DFT results

1. Pb4SnSe5(11-20) [No. 166], slab thickness = 8.7 Å: r²SCAN VBM depth below vacuum 4.75 eV